Computed values

crystal; space group; case; observed; theory; remark; result
gadolinium ditelluride; P4/nmm, tetragonal; -; -; DFT-r2SCAN; the magnetic order is undecided; net magnetic moment μ 0.00 μB/atom
Ti4CoIr; P4/mmm, tetragonal; -; -; DFT-r2SCAN; the magnetic order is undecided; net magnetic moment μ 0.00 μB/atom
Ca2PdSnO6; P21/m; -; -; DFT-r2SCAN; -; formation energy from the elements -2.04 eV/atom
Sr2HfS3; P6_3/mmc, hexagonal; -; -; DFT-HSE06; -; computed smallest direct band-gap energy Eg,dir 0.71 eV
TaNb5WBi; Pmm2; (120) surface; -; DFT-r2SCAN; -; surface formation energy 2.21 J/m^2
CsBiSe2; R-3m; -; -; r²SCAN+rVV10; -; "density 6.19 g cm⁻³; ΔE vs. competing phases -27 meV/atom; cohesive energy 3.11 eV/atom"
NiSc3O6; R-3, rhombohedral; -; -; DFT-HSE06; the magnetic order is undecided; "highest magnetic moment on any atom 1.71 μB; magnetization 0.00 T; FM stabilisation energy against the most favourable competing order 0.0 meV per magnetic atom"
Fe2PdS4; P-1, triclinic; -; -; r²SCAN+rVV10; -; net magnetic moment μ 0.00 μB/atom
Hf3In2Ga; P2_1, monoclinic; -; -; DFT-r2SCAN; -; net magnetic moment μ 0.00 μB/atom
Nb2V5Cu3; P3m1; -; -; DFT-r2SCAN; -; net magnetic moment μ 0.03 μB/atom
TiPdAuIn; F-43m; -; -; DFT-r2SCAN; -; formation energy from the elements -0.48 eV/atom
NiTeO4; Pnc2; -; -; r²SCAN+U; -; "maximum altermagnetic splitting ΔE_max 0.22 eV; average altermagnetic spin splitting 0.036 eV; energy of the lowest non-altermagnetic order relative to the lowest altermagnetic order 1.5 meV per magnetic atom"
Mg2ScN2H; P-3m1, trigonal; -; -; DFT-r2SCAN; -; formation energy from the elements -1.14 eV/atom
Cu2Sn3SiN4; Cm; -; -; r²SCAN+rVV10; -; computed energy gap 0.00 eV
cobalt(II) chloride; I-42d, tetragonal; -; CoCl2 (rhombohedral, R-3m): ordered moment = 3.1 μB (for Co, neutron diffraction); r²SCAN+U+rVV10; -; "highest magnetic moment on any atom 2.57 μB; magnetization 0.00 T; FM stabilisation energy against the most favourable competing order -23.8 meV per magnetic atom"
AgGaS2; P2/m; -; AgGaS2 (I-42d): density = 4.58 g/cm³; DFT-r2SCAN; -; "density 4.57 g cm⁻³; ΔE vs. competing phases 142 meV/atom; cohesive energy 3.40 eV/atom"
NiRhSe4; Pca21; -; -; DFT-r2SCAN; -; mean atomic volume 18.2 A^3/atom
Fr5BiH2; I4/mcm; -; -; r²SCAN+rVV10; -; net magnetic moment μ 0.00 μB/atom
MgGa2C2; P-6; -; -; DFT-r2SCAN; -; computed energy gap 0.00 eV
LuNiO2; I41/amd; -; -; r²SCAN+U; -; mean atomic volume 12.4 A^3/atom
boron sulfide; Cm, monoclinic; -; -; DFT-r2SCAN; -; bulk modulus B0 14 GPa
Ag3Sn5Bi2; Cmmm; -; -; r²SCAN+rVV10; -; "density 8.73 g cm⁻³; ΔE vs. competing phases 68 meV/atom; cohesive energy 3.12 eV/atom; Fermi-level density of states 0.43 per eV per atom"
Sc2IrO5; P2/m; no spin; -; DFT-r2SCAN; -; computed energy gap 0.00 eV
Ti2SnO5; I4mm, tetragonal; -; -; r²SCAN+rVV10; -; "density 5.22 g cm⁻³; ΔE vs. competing phases 222 meV/atom; cohesive energy 6.12 eV/atom"